{"compound": "SrMgZn2Ga", "space_group": "Imm2, no. 44", "method": "r2SCAN meta-GGA", "shortest Zn–Ga bond length [Å]": 2.54, "shortest Mg–Ga bond length [Å]": 2.69, "shortest Sr–Zn bond length [Å]": 3.37}
{"compound": "Mg2Rh5B2P", "space_group": "P4/mbm, no. 127", "method": "r2SCAN meta-GGA", "shortest Rh–B bond length [Å]": 2.16, "shortest Rh–P bond length [Å]": 2.50, "shortest Mg–B bond length [Å]": 2.61}
{"compound": "C14H21NO", "space_group": "P21, no. 4", "method": "r²SCAN+rVV10", "shortest C–H bond length [Å]": 1.09, "shortest C–O bond length [Å]": 1.22, "NN C–C separation [Å]": 1.34, "shortest C–N bond length [Å]": 1.44}
{"compound": "Cs2PbTa2O7", "space_group": "Imm2, no. 44", "method": "r2SCAN meta-GGA", "shortest Ta–O bond length [Å]": 1.84, "shortest Pb–O bond length [Å]": 2.53, "shortest Cs–O bond length [Å]": 2.91}
{"compound": "CaAg2GaAl", "space_group": "Imm2", "method": "r2SCAN meta-GGA", "shortest Ag–Ga bond length [Å]": 2.53, "shortest Ga–Al bond length [Å]": 2.63, "shortest Ca–Ga bond length [Å]": 3.26}
{"compound": "KNa2InCl6", "space_group": "R3, no. 146", "method": "r²SCAN+rVV10", "shortest In–Cl bond length [Å]": 2.53, "shortest Na–Cl bond length [Å]": 2.70, "shortest K–Cl bond length [Å]": 2.98}
{"compound": "Cs2TlCl3", "space_group": "R-3c, no. 167", "method": "r²SCAN+rVV10", "shortest Tl–Cl bond length [Å]": 3.28, "shortest Cs–Cl bond length [Å]": 3.35}
{"compound": "Rh5Zn3", "space_group": "Cmmm, no. 65", "method": "r2SCAN meta-GGA", "shortest Rh–Zn bond length [Å]": 2.56, "NN Rh–Rh separation [Å]": 2.60}
{"compound": "SrCa5Se6", "space_group": "C2/m, no. 12", "method": "r²SCAN+rVV10", "shortest Ca–Se bond length [Å]": 2.92, "shortest Sr–Se bond length [Å]": 3.05}
{"compound": "MnSn", "space_group": "P63/mmc, no. 194", "method": "r2SCAN meta-GGA", "shortest Mn–Sn bond length [Å]": 2.76}
{"compound": "Pd5GeAs", "space_group": "P4/mmm", "method": "r2SCAN meta-GGA", "shortest Pd–As bond length [Å]": 2.50, "shortest Pd–Ge bond length [Å]": 2.77, "NN Pd–Pd separation [Å]": 2.77}
{"compound": "RhSnS3", "space_group": "P21/m, no. 11", "method": "r²SCAN+rVV10", "shortest Rh–S bond length [Å]": 2.38, "shortest Sn–S bond length [Å]": 2.49}
{"compound": "PbY2O4", "space_group": "Fd-3m", "method": "r2SCAN meta-GGA", "shortest Y–O bond length [Å]": 2.29, "shortest Pb–O bond length [Å]": 2.43}
{"compound": "Sr3Ir2As4", "space_group": "C2/m", "method": "r2SCAN meta-GGA", "shortest Ir–As bond length [Å]": 2.43, "shortest Sr–As bond length [Å]": 3.05}
{"compound": "Y3Rh2Zn9", "space_group": "Immm, no. 71", "method": "r2SCAN meta-GGA", "NN Zn–Zn separation [Å]": 2.51, "shortest Rh–Zn bond length [Å]": 2.58, "shortest Y–Rh bond length [Å]": 2.95, "shortest Y–Zn bond length [Å]": 2.96}
{"compound": "La3MgAg2", "space_group": "P4/mmm, no. 123", "method": "r2SCAN meta-GGA", "shortest La–Ag bond length [Å]": 3.28, "shortest La–Mg bond length [Å]": 3.43}